Computed values

[harmonic transition-state theory on rev-vdW-DF2] the reaction Ru(Me-amd)2(CO)2* → Ru(Me-amd)(CO)2* + Me-amd* on Ru(10-15) precovered with 5.9 O per nm², 1.69 nm² cell, Me-amd: N,N'-dimethylacetamidinate (remark: this method missed its lab check on clean surfaces' barriers; the layer rearranges into a higher form than its reference, and a lower one may exist; the search may have missed a lower arrangement of the layer; may be too fast, as any rise to the separated fragments isn't counted): log10 k_f(200 °C) in s⁻¹ = 12.3, log10 k_f(300 °C) in s⁻¹ = 12.3, log10 k_f(400 °C) in s⁻¹ = 12.4, log10 of the reactive sticking probability at 300 °C, assuming no blocking by the layer = 0.0